## PtSn$_{2}$S$_{3}$Se$_{3}$ in P3m1, No. 156
LDA (VWN) results
remark: doubtful: the gap is so narrow that the bands may be crossed or inverted
calculated smallest direct gap: 1.008 eV

## CuSiAsS in R3m, No. 160
DFT (LDA) results
lowest optical phonon at the zone centre (negative if imaginary): 70.84 cm⁻¹

## L11 PtPd in R-3m
LDA (VWN) results
density of states within about 0.2 eV of the Fermi level: 1.958 states/eV per atom
mean Fermi velocity: 3.430 10⁵ m/s

## Ag2SI4 in I4/m
optB88-vdW results
remark: without LO-TO splitting
highest zone-center phonon: 164 cm⁻¹

## B$_{5}$N$_{2}$As$_{3}$ in R3m, No. 160
DFT-PBEsol results
formation energy: 0.12 eV per atom

## MnRh in R$\bar{3}$m, No. 166
hybrid DFT (HSE06) results
remark: not the ground state; doubtful
calculated band gap: 0.00 eV

## Ba$_{4}$As$_{2}$HBr in R$\bar{3}$m, No. 166, -1.5% (0001) biaxial strain
DFT-PBEsol results
volume: 33.3 Å³ per atom

## AlIn2Se2P2 in C2/m
AM05 results
remark: doubtful: it includes the strain energy of another functional's geometry
formation energy: -0.18 eV per atom

## Cd3BAsO3 in P63/mmc
SevenNet-l3i5 (machine-learned potential) results
volume: 15.7 Å³ per atom

## Al$_{7}$Pd$_{5}$ in I4mm, No. 107
DFT-PBEsol results
formation energy: -0.66 eV per atom

## SrZn2Pd3 in P6/mmm
DFT-PBEsol results
remark: doubtful: the cell and its end members may not have kept one structure
energy of mixing from SrZn5 and SrPd5 in the P6/mmm structure: -345.3 meV/atom

## Pb$_{3}$Si$_{2}$C$_{3}$ in Fmm2, No. 42
DFT (r2SCAN) results
density of states within about 0.2 eV of the Fermi level: 0.569 states/eV per atom

## RhScLiSb in F$\bar{4}$3m, No. 216
DFT (r2SCAN) results
hole mass (harmonic mean over directions): 0.328 m_e

## PbSr$_{2}$GeO$_{4}$ in Pmm2, No. 25
PBEsol+D3 results
calculated band gap: 1.11 eV

## MoNb$_{7}$Ti$_{4}$ in I4/mmm, No. 139
hybrid DFT (HSE06) results
formation energy: 0.08 eV per atom

## Zn$_{2}$Ni$_{2}$NbTi in P$\bar{3}$m1, No. 164, under uniaxial strain of -1% in the [1$\bar{1}$00] direction
r2SCAN+rVV10 results
calculated band gap: 0.00 eV

## AlInSe4 in C2/m
PBEsol+D3(BJ) results
remark: doubtful: it includes the strain energy of another functional's geometry
energy of mixing from InSe2 and AlSe2 in the C2/m structure: 19.90 meV/atom

## ordered Cd$_{0.25}$Zn$_{0.25}$Hg$_{0.5}$S$_{0.25}$Te$_{0.75}$ in Amm2, No. 38, -2.4% (001) biaxial strain, out-of-plane dimension fixed
DFT-PBEsol results
lowest optical phonon at the zone centre (negative if imaginary): 15.53 cm⁻¹

## NiSrSi$_{2}$ in R3m, No. 160
SevenNet-0 (machine-learned potential) results
shear modulus (Hill average): 18.32 GPa
Young's modulus (Hill average): 50.53 GPa
elastic constant C11: 111.0 GPa
elastic constant C12: 80.49 GPa
elastic constant C13: 45.02 GPa
elastic constant C33: 85.12 GPa

## YLu5WO12 in P1
DFT (r2SCAN) results
remark: doubtful
electron effective mass: 3.42 electron masses

## AgMoTiHf in P4mm, No. 99
DFT-PBEsol results
bulk modulus: 144 GPa

## Pb4S3Te in C2/m
rSCAN results
remark: doubtful: it includes the strain energy of another functional's geometry
formation energy: -0.61 eV per atom

## IrTiSc in P$\bar{6}$2m, No. 189
PET-OMAD-S (machine-learned potential) results
lowest optical phonon at the zone centre (negative if imaginary): 71.67 cm⁻¹

## Ga$_{3}$CdSc$_{2}$ in P3m1, No. 156
DFT-PBEsol results
bulk modulus: 85 GPa

## L12 PtFe$_{3}$
RPA@PBEsol results
remark: doubtful: it includes the strain energy of another functional's geometry
formation energy: -0.16 eV per atom

## GaLaSe$_{2}$ in R$\bar{3}$m, No. 166
DFT-PBEsol results
elastic Debye temperature: 217.4 K

## Pb2TiNbO6 in P4/mmm
PET-OMat-S (machine-learned potential) results
volume: 13.3 Å³ per atom

## AlNiRuMo in F$\bar{4}$3m, No. 216, in the TiRuNiAl lattice
hybrid DFT (HSE06) results
magnetic moment: 0.73 μB per atom

## V$_{4}$GeTe$_{8}$ in F$\bar{4}$3m, No. 216
DFT-PBEsol results
density: 6.827 g/cm³
mean distance to the nearest neighbour: 2.613 Å
lattice constant a: 10.81 Å
mean distance from the Ge site to its 4 nearest neighbours: 2.635 Å

## ordered Sc$_{0.75}$Al$_{0.25}$N in Cmmm, No. 65, -1% (001) biaxial strain
M05-2X results
calculated band gap: 4.09 eV

## MnNa$_{3}$H$_{6}$ in R$\bar{3}$, No. 148, -3.6% (11$\bar{2}$0) biaxial strain
HSEsol results
remark: without LO-TO splitting
highest zone-center phonon: 1850 cm⁻¹

## Hf2TiTe6 in C2/m
r2SCAN+rVV10 results
formation energy: -0.92 eV per atom